Sr2RuNbO6 in I4/m by MACE-MPA-0 (machine-learned potential) -> lowest zone-centre optic mode frequency (negative when imaginary) -45.10 cm-1